Computed values

| Crystal | Method | Pd 4d PDOS per atom integrated over occupied states | Barycentre of the filled part of the Pd 4d band referenced to the Fermi energy [eV] | Bi 6s PDOS per atom integrated over occupied states | Barycentre of the filled part of the Bi 6s band referenced to the Fermi energy [eV] | Bi 6p PDOS per atom integrated over occupied states | Barycentre of the filled part of the Bi 6p band referenced to the Fermi energy [eV] |
|---|---|---|---|---|---|---|---|
| β-PdBi | DFT-r2SCAN | 9.4 | -3.01 | 1.9 | -10.94 | 3.0 | -3.46 |